First-principles data

We ran harmonic transition-state theory on rev-vdW-DF2 on the reaction AlBr2Cl* → AlBrCl* + Br* on Al-terminated D023-ZrAl3(110) (remark: this method missed its lab check on barriers) and found that its log10 k_fwd (s⁻¹) at 200 °C is 12.1, its log10 k_fwd (s⁻¹) at 300 °C is 12.2, its log10 k_fwd (s⁻¹) at 400 °C is 12.2, its log10 of the reverse rate constant in s⁻¹ at 300 °C, per site at unit coverages is 10.8 and its log10 of the reactive sticking probability at 300 °C is 0.0. When the band of the rock of CH3 bonded to Pt (6 modes per cell) at the reacting site after the step Pt(MeCp)Me3 → C9H15Pt* + H* (Pt(MeCp)Me3 dissociates at a C-H bond of the ring's methyl) on uncovered (0001) face of ruthenium (1.0 nm² cell) is calculated with rev-vdW-DF2 (remark: not checked against measurements; the product may have lower forms), the IR band intensity per simulation cell (electric field along the surface normal) is 9.8 km/mol. We ran r2SCAN+rVV10 on the reaction Te-O + NH3 → Te-NH2 + H-O of one molecule with one Te-O bond in glassy TeO2 (at one 1.84 Å bond picked for a low transition state, with the attacked Te bonded to 4 O, and the leaving O to 1 Te) (remark: this method missed its lab check on reaction energies; a learned potential made the glass; the attacked bond doesn't fully break) and found that its reaction energy ΔE referenced to the isolated molecule and the bare glass, negative if favorable is 0.41 eV. When a surface Hf atom (bonded to 6 O, and to N of the adsorbate; 3.2 Å below the adsorbate-free surface's top heavy atom) beside intact adsorbed HNEt2 on amorphous HfO2 with a surface OH density of 6.7 nm⁻² (coverage 0.84 per nm²) is calculated with r2SCAN ΔSCF on r2SCAN+rVV10 geometries (remark: its lab check passed, but had no case like this; one small patch, and a learned potential made the glass; its calibration, in a metal, may not carry over; less sure for a transition metal in a compound), the binding energy Eb of the hafnium 4f7/2 level with respect to the vacuum level of the surface without adsorbates (calibrated to one measured line) is 20.74 eV.